r2SCAN on r2SCAN+rVV10 geometries gives a Cl atom (in C3H8ClOSi; bonded to Si) of the adsorbed product of the step O-Si(nPr)Cl2* + H2O → O-Si(nPr)Cl(OH)* + HCl (earlier: Si(nPr)Cl3 binds at O-H and loses Cl as HCl) on α-cristobalite SiO2(101) with 4.9 single silanols per nm² (coverage 0.61 per nm²) (remark: the product may have lower forms) a Bader charge on Cl in the ground state of -0.77 e, a Bader charge of Cl with the core hole (hole charge included) of 0.02 e and an adsorbate's uptake of Bader electrons in response to core ionisation (overstates the charge transfer) of 0.10.
r2SCAN on r2SCAN+rVV10 geometries gives a Cl atom (bonded to Al of the surface) of reacted HCl (split into Cl (on Al) and H (on O)) on a-Al2O3 functionalized with OH at 7.2 groups/nm² (surface concentration Γ = 0.90 nm⁻²) (remark: one small patch, and a learned potential made the glass; the surface is metastable, as it has a lower form; other products may be lower) a Bader charge on Cl in the ground state of -0.84 e, a Bader charge of Cl with the core hole (hole charge included) of 0.02 e and an adsorbate's uptake of Bader electrons in response to core ionisation (overstates the charge transfer) of 0.14.